* orthorhombic GeHfO<sub>8</sub>Sn<sub>2</sub> (Cmmm, orthorhombic): r2SCAN+rVV10 formation energy per atom -2.4 eV/atom
* hexagonal copper(I) cyanide (P6mm, hexagonal), at the lattice parameters of AuCN: HSE06+D3 (remark: without LO-TO splitting) highest-frequency Γ mode without LO–TO splitting 2240 cm-1
* monoclinic HgMgSSe<sub>2</sub>Zn (Cc, monoclinic): r2SCAN+D4 volume per atom 24 Å3/atom
* monoclinic CCa<sub>2</sub>GeOs<sub>2</sub>Si (Cm, monoclinic): DFT-PBEsol formation energy per atom -0.5 eV/atom
* cubic FNa<sub>3</sub>O<sub>4</sub>Se (P-43m, cubic): DFT-PBEsol bulk modulus K 44 GPa
* monoclinic barium titanium vanadium oxide BaTiV<sub>2</sub>O<sub>8</sub> (C2/m, monoclinic): SevenNet-l3i5+D3(BJ) (machine-learned potential) volume per atom 16 Å3/atom
* tetragonal Cd<sub>4</sub>S<sub>4</sub>TeZn (I-4, tetragonal): mBEEF harmonic average of the effective mass of holes over crystal directions 0.395 m0
* tetragonal Fe-Ga compound Fe<sub>7</sub>Ga (I4/mmm, tetragonal), +3% biaxial strain parallel to (110), zero out-of-plane strain: DFT-r2SCAN mean nearest-neighbor separation 2.528 Å, minimum first-shell coordination distance d<sub>min</sub> of Fe 2.517 Å, largest Fe–ligand distance in the first coordination shell 3.042 Å
* orthorhombic barium peroxide (Cmcm, orthorhombic): DFT-PBEsol lowest ω<sub>opt</sub>(Γ) (< 0 if imaginary) 91.91 cm-1
* rhombohedral As<sub>2</sub>O<sub>7</sub>Sc<sub>2</sub>Sr (R32, rhombohedral): DFT-r2SCAN (remark: doubtful) electron band mass 5.54 m0
* orthorhombic Sc-Rh-Zn compound Sc<sub>2</sub>Rh<sub>2</sub>Zn (Immm, orthorhombic): HISS N(E) within ~0.2 eV of E<sub>F</sub> 0.363 states/eV per atom
* triclinic calcium aluminum gallium oxide CaAlGa<sub>3</sub>O<sub>7</sub> (P1, triclinic), uniaxially strained by +2% along [010]: DFT-r2SCAN lowest ω<sub>opt</sub>(Γ) (< 0 if imaginary) 86.17 cm-1
* Cs2PbClI3Br2 (Fmm2): DFT-HSE06 (remark: doubtful) harmonic average of the effective mass of holes over crystal directions 0.794 m0
* monoclinic barium strontium titanium sulfide BaSrTiS<sub>4</sub> (P2<sub>1</sub>/m, monoclinic): DFT-PBEsol volume per atom 26 Å3/atom
* rhombohedral Hf-W-Al compound Hf<sub>2</sub>WAl<sub>3</sub> (R-3m, rhombohedral), uniaxially strained by +1.5% along [0001]: r2SCAN+SOC volume per atom 18 Å3/atom
* rhombohedral bismuth indium sulfide BiInS<sub>2</sub> (R3m, rhombohedral): DFT-r2SCAN electron band mass 0.49 m0
* trigonal S<sub>7</sub>SeSn<sub>3</sub>Zr (P3m1, trigonal), +2.25% [11-20]/[1-100] shear strain: DFT (LDA) strain energy 1.756 meV atom⁻¹, stress in shear 1.150 GPa
* Cd3STeSe (Cm): DFT-r2SCAN formation energy per atom -0.7 eV/atom
* tetragonal iron palladium phosphide FePdP (P4/nmm, tetragonal): DFT-PBEsol volume per atom 12 Å3/atom
* hexagonal Ni-Cu-Sn compound NiCu<sub>2</sub>Sn<sub>2</sub> (P-6m2, hexagonal): DFT-PBEsol lowest ω<sub>opt</sub>(Γ) (< 0 if imaginary) 87.23 cm-1
* orthorhombic Lu<sub>2</sub>SSe<sub>2</sub> (Immm, orthorhombic): DFT-PBEsol (remark: doubtful) orientationally averaged electronic relative permittivity ε<sub>r</sub>,∞ 7.891, n<sub>avg</sub> (long-wavelength limit, mean over directions) 2.809
* tetragonal yttrium lithium silicide Y<sub>2</sub>LiSi<sub>2</sub> (P4/mbm, tetragonal): DFT-HSE06 N(E) within ~0.2 eV of E<sub>F</sub> 0.456 states/eV per atom
* orthorhombic niobium phosphide (Pnma, orthorhombic): DFT (LDA) volume per atom 16 Å3/atom
* rhombohedral As<sub>2</sub>CdCsK<sub>2</sub>Rb (R3m, rhombohedral): DFT-PBEsol harmonic average of the effective mass of holes over crystal directions 1.332 m0